- ordered CaCuCrTe₀.₅S₂.₅ [Pm, #6]: HSE06 (remark: doubtful) harmonic average of the effective mass of holes over crystal directions 1.130 m₀
- S [Cmcm, #63], P = 3 GPa: vdW-DF2 (remark: doubtful) harmonic average of the effective mass of holes over crystal directions 0.518 m₀
- ordered K₀.₇₅Rb₀.₂₅Cl₂F [I4/mmm, #139]: r2SCAN (remark: doubtful) harmonic average of the effective mass of holes over crystal directions 2.186 m₀
- RbKCuP [P2₁/m, #11]: r2SCAN (remark: doubtful) harmonic average of the effective mass of holes over crystal directions 2.296 m₀
- AuGaSnSe₄ [I4̄, #82]: vdW-DF harmonic average of the effective mass of holes over crystal directions 0.271 m₀
- KCuH3 [I4/mmm]: vdW-DF2 harmonic average of the effective mass of holes over crystal directions 0.447 m₀, isotropic shear modulus μ (Hill approximation) 14.34 GPa, Hill-averaged Young's modulus 34.65 GPa, elastic stiffness constant C11 37.48 GPa, elastic stiffness constant C12 6.55 GPa
- BaCu2GeS4 [I-42m]: rSCAN harmonic average of the effective mass of holes over crystal directions 0.906 m₀
- CsHgN3O6 [R3]: rSCAN (remark: doubtful) harmonic average of the effective mass of holes over crystal directions 1.327 m₀
- ordered IrSnSe₀.₅S₀.₅ [Pc, #7], (010) biaxial strain, ε = -1.2%: HSE06 (remark: doubtful) harmonic average of the effective mass of holes over crystal directions 0.331 m₀
- Ca4ZnO5 [I4]: PBEsol (remark: doubtful) harmonic average of the effective mass of holes over crystal directions 2.353 m₀
- C23H6F10O2S2 [P-1], at 2 GPa: HSE06+D3(BJ) (remark: doubtful) harmonic average of the effective mass of holes over crystal directions 2.041 m₀
- Ti2PdS6 [P-1]: LDA (remark: doubtful: the gap is so narrow that the bands may be inverted) harmonic average of the effective mass of holes over crystal directions 0.941 m₀